Simulation summary

Mg2ScWS6 (R3) was studied in r2SCAN meta-GGA, where its density of states within about 0.4 eV of the Fermi energy equals 0.413 states/eV per atom and its highest phonon frequency at q = 0 for the cell used in the calculation equals 415.0 1/cm.